1. B₃P₂Sb [P3m1], under biaxial strain of +0.5% in the (0001) plane: PBE0 theoretical band gap 1.66 eV
2. Zn₂SnRb₂Te₄ [C2/m]: r²SCAN cell parameter a 16.93 Å, length of lattice vector b 4.497 Å, lattice parameter c 8.687 Å, mass per unit volume 4.972 g cm⁻³, mean distance to the closest neighbouring atom 2.943 Å, angle between the a and c axes of the conventional cell 109.9 degrees
3. InCuNiTi [F4̄3m]: LDA formation energy per atom -0.31 eV/atom
4. ZnIrNb [P6̄2m]: PET-OMat-S (machine-learned potential) second-order elastic constant C44 58.65 GPa, VRH Poisson's ratio 0.332, longitudinal sound velocity v_l (polycrystalline) 4.834 km/s, transverse elastic wave velocity in the polycrystal 2.426 km/s, θ_D from elastic constants 324.2 K
5. Mg2Pt4Pd2B [I4/mmm]: vdW-DF2 mean atomic volume 16.2 Å³ per atom
6. ZnHgCdS₃ [Pmm2]: r²SCAN lowest ω_opt(Γ) (< 0 if imaginary) 24.31 cm-1, lattice thermal conductivity (κ_xx + κ_yy + κ_zz)/3 at 300 K 1.763 W m-1 K-1, isotropic average of the lattice thermal conductivity tensor at 300 K in the absence of isotopic disorder 1.792 W m-1 K-1
7. LaPdGeP [P4/nmm]: optPBE-vdW formation energy per atom -0.97 eV/atom
8. Cd₂ZnMgS₃Se [Cm]: LDA (remark: doubtful: it includes the strain energy of another functional's geometry) formation energy per atom -0.88 eV/atom